rhombohedral SnInAu (R-3m, #166), (11-20) surface, 4.7 Å film
functional: DFT-PBEsol
mean distance to the nearest neighbour: 2.803 Å
distance between the film's outermost nuclei: 2.498 Å
shortest distance between two atoms: 2.793 Å

trigonal ordered MoS1.25Se0.75 (P3m1, #156), Bi_S center (site 5 of 5), 1 in 15
functional: revPBE
remark: doubtful: it includes the strain energy of another functional's geometry
substitution energy: 2.2 eV

2H-WTe2 (P63/mmc), sheet, 2 layers
functional: rev-vdW-DF2
electron affinity: 3.8 eV

rhombohedral ordered Sn0.1Ge0.1Si0.8 (R3m, #160), Cu_i[0] center, 30-atom cell, from the pure elements
functional: DFT (r2SCAN)
remark: doubtful: it includes the strain energy of another functional's geometry
defect formation energy: 1.6 eV

rhombohedral AuRb3O2 (R-3c, #167), V_Rb[0] center, 24-atom cell, from the pure elements
functional: PBEsol+D3(BJ)
remark: doubtful: it includes the strain energy of another functional's geometry
defect formation energy: 2.4 eV

6R-calcium disilicide, (11-20) surface, 7.7 Å film
functional: RPBE
work function: 3.2 eV

B11 AgZr, (0 0 1) surface, 6.5 Å film
functional: DFT-PBEsol
surface energy: 2.6 J/m2

monoclinic Cd6S5Se (Cm, #8)
functional: DFT-PBEsol
mean distance from S to its 4 nearest neighbours: 2.531 Å